- ordered Ga0.75Al0.25As (space group P-4m2, No. 115), Se_As (next to 2 Al and 2 Ga), 1 in 16: PBEsol (remark: doubtful) substitution energy 0.24 eV
- ZrPtSSe3 (space group Pm, No. 6), neutral Pt_Zr, 24-atom cell, from the pure elements: vdW-DF-cx (remark: doubtful: it includes the strain energy of another functional's geometry) formation energy 3.14 eV
- Mn3GeC (space group R-3m, No. 166), Al_Ge, 1 in 7: PBEsol substitution energy -0.55 eV
- SrCuMnTe3(010) (space group P21/m, No. 11), 8.3 Å film: r2SCAN work function 4.56 eV
- Ag9Cu(101) (space group P4/m, No. 83), 13.5 Å film: PET-OMAD-S (machine-learned potential) surface energy 1.29 J/m²
- In3Ga4AsSb6 (space group Cm), S substituting for Sb (site 1 of 6), 1 in 18: PET-OMat-S (machine-learned potential) substitution energy -0.74 eV
- tetragonal SrHfO3 (space group I4/mcm, No. 140), W_Hf, 1 in 6: WC (remark: doubtful: the moment doesn't fit the electron count, so bands are partly filled on this k-mesh) net spin moment of the cell 1.875 μB, largest spin moment on one atom 1.177 μB
- Ru3CuAl2 (space group P-3m1): PBEsol density of states within about 0.2 eV of the Fermi level 1.073 states/eV per atom
- Mn2Pt6Ni(001) (space group Fmmm, No. 69), 5.8 Å film: HSE06 (remark: not the ground state) net magnetic moment 1.29 μB per atom
- Zr4SiC2P (space group P-6m2), (11-20) surface, 6.7 Å film: HSE06 theoretical band gap 0.00 eV
- LaSc5Al4 (space group P4/mmm, No. 123): PET-OMAD-S (machine-learned potential) volume 20.8 Å³ per atom
- SrCaCo4Ga3B (space group C2, No. 5): r2SCAN mean distance from Ga to its 4 nearest neighbours 2.333 Å, mean distance from B to its 4 nearest neighbours 1.947 Å
- PdNi3In6(11-20) (space group P3m1, No. 156), 4.4 Å film: HSE06 work function 4.32 eV
- CaPtPdIn (space group F-43m): r2SCAN density of states within about 0.2 eV of the Fermi level 0.448 states/eV per atom, mean Fermi velocity 7.668 10⁵ m/s
- Zn7S4Se3 (space group R3m, No. 160), As_Se (site 1 of 3), 1 in 9: r2SCAN substitution energy 2.12 eV
- L12 Mg3In (space group Pm-3m, No. 221): HSE06 density of states within about 0.4 eV of the Fermi level 0.303 states/eV per atom
- Mg2SiO4 (space group P-3m1), Ru substituting for Mg (site 1 of 2), 1 in 8: r2SCAN substitution energy 6.22 eV
- Sc4GaC2Bi (space group P-6m2, No. 187), neutral V_Sc (site 1 of 2), 32-atom cell, from the pure elements: PBEsol formation energy 4.81 eV
- AgHg2InS4 (space group Cm), (010) surface, 4.1 Å film: MS-PBEl ionization potential 5.85 eV
- Zr4Ag (space group I4/m, No. 87): PBEsol theoretical band gap 0.00 eV
- MgZrPtAg (space group F-43m, No. 216): mBEEF (remark: doubtful: it includes the strain energy of another functional's geometry) formation energy -0.69 eV per atom
- Ti2CO (space group I41/amd), (110) surface, 9.0 Å film: PBEsol density of states within about 0.2 eV of the Fermi level 0.370 states/eV per atom
- Co2Ni3As2, (010) film, about 11 Å thick (on the ordered crystal's own axes), with Mn for the outermost Co: PBEsol work function 3.96 eV
- NiBi3 (space group Pnma), (010) surface, 6.1 Å film: HSE06 (remark: doubtful) density of states within about 0.2 eV of the Fermi level 0.379 states/eV per atom